First-principles data

Calculations on tetragonal HfPd₂Zn (P4/mmm) with r2SCAN yield a N(EF) including spin-orbit coupling of 0.55 per eV per atom.

Calculations on orthorhombic TlPbGaS₃ (Cmcm) with HSE06 yield a calculated band-gap energy of 1.57 eV.

With r2SCAN, we obtain for Y2ScAg3 (P4/mmm) an unscreened Drude plasma energy of 4.80 eV, a smallest principal value of unscreened ħω_p of 4.39 eV, a first (lowest) plasmon energy of 11.34 eV, a plasmonic quality factor −ε1/ε2 at 633 nm of 0.51, a solar absorptance αs (opaque) of 39 % and a daylight transmittance of a 10 nm film of 52 %.

With r2SCAN, we obtain for cubic CaAcMg₂ (Fm3̄m) a R at λ = 450 nm of 59 %, a R at λ = 550 nm of 55 %, a R at λ = 633 nm of 58 % and a R at λ = 650 nm of 57 %.

With r²SCAN+rVV10 shifted to the HSE06 gap, we obtain for Cs2EuSnCl6 (Fm-3m) a static refractive index n(0) of 1.76, an optical dielectric constant of 3.11, a n(589 nm) of 1.83, an Abbe's number of 9.9, a direct optical absorption onset E_onset at 1 μm⁻¹ of 2.86 eV and a calculated absorption onset energy minus bandgap of 0.03 eV.

With r2SCAN, we obtain for Li3Bi2PuS6 (C2/m) an electron mass parallel to the b-axis of 5.2 m0, an electron effective mass at 4° from the a axis of 6.5 m0 and a me* (4° from c*) of 28 m0.

Calculations on NaLiMnTe2 (P3m1) with r²SCAN+rVV10 yield a basal-plane hole effective mass of 0.65 m0 and a mh* along c of 2.4 m0.

With r2SCAN, we obtain for tetragonal FeCo₂InN (P4/mmm) a Fe magnetic moment of 2.19 μ_B, a Co magnetic moment of 1.04 μ_B, an In magnetic moment of -0.07 μ_B and a N magnetic moment of 0.11 μ_B.

With r2SCAN, we obtain for SrCaSi2 (Pmc21) a dip position in the reflection spectrum of 480 nm and a reflectance R(λ_dip) of 33 %.

With r²SCAN+rVV10 shifted to the HSE06 gap, we obtain for monoclinic Cs₂HfCl₄F₂ (C2/m) a direct optical absorption onset E_onset at 1 μm⁻¹ of 5.97 eV, a calculated absorption onset energy minus bandgap of 0.19 eV, a direct optical absorption onset E_onset at 10 μm⁻¹ of 6.04 eV, a 589 nm absorption coefficient due to k-conserving transitions of 0.00 per μm and a theoretical maximum power conversion efficiency of a 0.5 μm thick solar cell from direct absorption of 0.0 %.

With r2SCAN, we obtain for tetragonal CaRh₄Sb₂ (P4₂/mnm) a principal EFG component Vzz at the Sb site of 8.24 ×10²¹ V/m², an EFG asymmetry parameter η at the Sb site of 0.23, a magnitude of CQ(Sb) of 108 MHz and a highest nuclear quadrupole resonance frequency of antimony of 32.1 MHz.

With r2SCAN, we obtain for tetragonal Sc₃MgAg₄ (P4/mmm) a DOS(EF) of 0.66 per eV per atom.

With r2SCAN, we obtain for Ti3Au2Ga3 (Immm) an ε′(633 nm) of 3.3 and an ε2 at 633 nm of 22.

With r²SCAN+rVV10 shifted to the HSE06 gap, we obtain for triclinic C₂₄H₃₇AuCl₄O₁₀ (P1̄) a static refractive index n(0) of 1.76, an optical dielectric constant of 3.10, a n(589 nm) of 1.81, a birefringence in the long-wavelength limit of 0.169, a birefringence Δn at 589 nm of 0.196 and a direct optical absorption onset E_onset at 1 μm⁻¹ of 2.57 eV.

With r2SCAN, we obtain for orthorhombic manganese metal (Mn) (Cmcm) a Drude plasma energy ħΩ_p of 4.32 eV, a root-mean-square Fermi velocity of 3.75 ×10⁵ m/s, a ρλ of 10.9 ×10⁻¹⁶ Ω m², a lowest plasma frequency ωp of 3.38 eV, a largest principal value of ωp of 5.60 eV and a product of bulk resistivity and mean free path (ρ0λ) along the optimal axis of 7.63 ×10⁻¹⁶ Ω m².

With r²SCAN+rVV10, we obtain for triclinic C₂₂H₂₈CoN₂O₁₀ (P1̄) a N magnetic moment of 0.03 μ_B and a Co magnetic moment of 2.58 μ_B.

In experiments on SrSi2 (I41/amd), the density is 3.51 g/cm³ (α-ThSi2 type, high-pressure high-temperature synthesised form, X-ray diffraction). In experiments on SrSi2 (SrSi2 type, P4332), the bulk modulus is 50.3 GPa. Calculations on β-SrSi2 (I41/amd) with r2SCAN yield a shear modulus G of 42.0 GPa, a tensile modulus of 101 GPa, a Poisson's coefficient ν of 0.21, a density ρ of 3.50 g/cc, a bulk modulus of 56.5 GPa and a universal anisotropy index A^U of 0.34.

Calculations on orthorhombic Sc₃Ni₂Ge₃ (Cmcm) with r2SCAN yield an average interband contribution to Im(ε) in the 800–2500 nm range of 31.

With r²SCAN+rVV10, we obtain for hexagonal Nd₅CuBi₃ (P6₃/mcm) a DOS(EF) of 0.85 per eV per atom.

Calculations on Sc2O2Te (I4/mmm) with r2SCAN yield an electron effective mass of 1.50 m0.

Calculations on monoclinic Mn₂O(PO₄) (C2/c) with r²SCAN+U yield a density of states effective mass for electrons of 6.0 m0, a conduction-band effective DOS at 300 K of 3.7e+20 cm^-3, a gap to the next-higher conduction band in the same spin channel of 0.19 eV, a valence-band hole effective mass of 13 m0, a hole DOS mass mdh of 12 m0 and a VB effective density of states at 300 K of 1.1e+21 cm^-3.

With HSE06, we obtain for monoclinic Rb₂Ba₃Br₈ (C2/m) a calculated band-gap energy of 5.67 eV.

Calculations on MnVF6 (P-1) with r²SCAN+U yield a hole effective mass at 18° from [11̄1̄] of 4.4 m0, a hole effective mass at 22° from [111̄] of 5.9 m0 and a hole effective mass at 2° from [11̄1] of 7.2 m0.

Calculations on triclinic manganese(II) orthophosphate (Mn₃(PO₄)₂) (P1̄) with r²SCAN+U shifted to the HSE06 gap yield a direct optical absorption onset E_onset at 1 μm⁻¹ of 5.51 eV, a calculated absorption onset energy minus bandgap of 0.90 eV, a direct optical absorption onset E_onset at 10 μm⁻¹ of 6.60 eV, a 589 nm absorption coefficient due to k-conserving transitions of 0.00 per μm and a theoretical maximum power conversion efficiency of a 0.5 μm thick solar cell from direct absorption of 0.0 %.

Calculations on orthorhombic arsenic(II) sulfide (AsS) (Pbcn) with r²SCAN+rVV10 yield a single-crystal elastic constant C44 of 5.9 GPa, a single-crystal elastic constant C55 of 36.2 GPa and a single-crystal elastic constant C66 of 13.3 GPa.

With r2SCAN, we obtain for hexagonal Mn₆Si₂B (P6̄2m) a principal EFG component Vzz at the Si site of 3.25 ×10²¹ V/m², an EFG asymmetry parameter η at the Si site of 0.00, a principal EFG component Vzz at the B site of -0.53 ×10²¹ V/m², an EFG asymmetry parameter η at the B site of 0.00, a magnitude of CQ(B) of 0.515 MHz and a highest nuclear quadrupole resonance frequency of boron of 0.258 MHz.

With r2SCAN, we obtain for monoclinic Ti₂NiSb (P2₁/m) a L* (CIELAB colour) of 76, an a* coordinate in CIELAB color space of 1, a CIELAB b* of 2 and a CIELAB chroma C* of 2.

Calculations on NaHf2N3 (Cmcm) with r2SCAN yield an electron effective mass of 0.32 m0.

With r2SCAN, we obtain for NaGaSiO4 (P63) a shear modulus G of 35.1 GPa, a tensile modulus of 86.6 GPa, a Poisson's coefficient ν of 0.23, a density ρ of 3.39 g/cc, a bulk modulus of 52.8 GPa and a universal anisotropy index A^U of 0.18.

With r²SCAN shifted to the HSE06 gap, we obtain for Ba3BiRu2O9 (C2/c) a nb(589 nm) of 2.38, a refractive index at 589 nm nearly normal to the bc plane of 2.42 and a RI at 589 nm (7° from the c axis) of 2.93.

With r2SCAN, we obtain for orthorhombic Ta₃InC (Cmcm) a shear modulus G of 76.1 GPa, a tensile modulus of 202 GPa, a Poisson's coefficient ν of 0.33, a density ρ of 13.9 g/cc, a bulk modulus of 191 GPa and a universal anisotropy index A^U of 0.63.

Calculations on orthorhombic BiIn₂Se₄ (Imma) with r²SCAN+rVV10 yield a maximum ρλ over the transport axes of 43.9 ×10⁻¹⁶ Ω m².